First-principles data

r2SCAN predicts that SrNiV$_3$O$_8$ in R-3m has a max. atomic spin moment m$_s$ of 1.620 Bohr magnetons.
r2SCAN predicts that FeCo$_3$Zn$_4$O$_8$ in Cm has a max. atomic spin moment m$_s$ of 3.630 Bohr magnetons.